Computed values

When wurtzite-derived Mg2SbN3 is calculated with DFT-r2SCAN, the density is 4.35 g/cm³, the energy above competing phases is -14 meV/atom and the cohesive energy is 3.92 eV/atom.
Experimentally, MnFe2O4 (jacobsite, spinel, Fd-3m) has a density of 4.99 g/cm³ (298 K, X-ray diffraction). We ran r²SCAN+U on MnFe2O4 (space group P-1) and found that its density is 5.03 g/cm³ and its energy above competing phases is 49 meV/atom.
When O6 Ta2 Zn1 (space group #14) is calculated with DFT-r2SCAN, the density is 8.46 g/cm³, the energy above competing phases is 19 meV/atom and the cohesive energy is 6.60 eV/atom.
Experimentally, B1 F4 K1 (Pnma) has a density of 2.505 g/cm³ (293 K). When B1 F4 K1 (space group #180) is calculated with DFT-PBE, the density is 1.81 g/cm³, the energy above competing phases is 8 meV/atom and the cohesive energy is 4.98 eV/atom.
We ran DFT-r2SCAN on Ba4P2O (space group Cmce) and found that its density is 4.66 g/cm³, its energy above competing phases is -15 meV/atom and its cohesive energy is 4.23 eV/atom.
We ran DFT-r2SCAN on Ga1 Zr1 (space group #141) and found that its density is 6.96 g/cm³, its energy above competing phases is -56 meV/atom, its cohesive energy is 4.99 eV/atom and its states at Fermi level is 0.47 per eV per atom.
When S3 Zr2 (phase not stated) is measured, the density is 4.29 g/cm³. When S3 Zr2 (space group #194) is calculated with r²SCAN+rVV10, the density is 4.38 g/cm³, the cohesive energy is 6.00 eV/atom and the states at Fermi level is 0.182 per eV per atom.
We ran DFT-r2SCAN on B2 Be1 C2 (space group #194) and found that its density is 2.33 g/cm³ and its cohesive energy is 6.41 eV/atom.
When Ag1 Sc1 Sn1 (space group #216) (without spin polarization) is calculated with DFT-r2SCAN, the density is 6.63 g/cm³, the cohesive energy is 3.86 eV/atom and the states at Fermi level is 0.124 per eV per atom.
When Ba2SrAg3Sb3 (space group P6322) is calculated with r²SCAN+rVV10, the density is 6.43 g/cm³, the energy above competing phases is 9 meV/atom and the cohesive energy is 3.60 eV/atom.
We ran DFT-r2SCAN on La2MgZn2 (space group Cmmm) and found that its density is 5.45 g/cm³, its energy above competing phases is 33 meV/atom, its cohesive energy is 2.77 eV/atom and its states at Fermi level is 0.96 per eV per atom.
When As1 Mn1 Pd1 (space group #189) is calculated with DFT-r2SCAN, the density is 8.11 g/cm³ and the cohesive energy is 3.83 eV/atom.